## gas-phase reaction Hf(N(CH3)2)3Cp + SiH3NHSiH3 → Hf(N(SiH3)2)(N(CH3)2)2Cp + HN(CH3)2, second reactant: a molecular model of an imide bridge; surface modeled: silicon nitride
PBE0-D3(BJ)//ωB97X-D3(BJ) results
remark: not checked against measurements
enthalpy of activation at 298 K (singlet pathway, from separated reactants): 5.3 kJ/mol